DFT results

Ta₂AlC MAX phase was studied in anisotropic Eliashberg theory in r2SCAN, where its anisotropic Migdal–Eliashberg critical temperature Tc calculated with r²SCAN equals 0.0 K.

HfHg intermetallic [P4/nmm] was studied in anisotropic Eliashberg theory in r2SCAN, where its anisotropic Migdal–Eliashberg critical temperature Tc calculated with r²SCAN equals 4.6 K.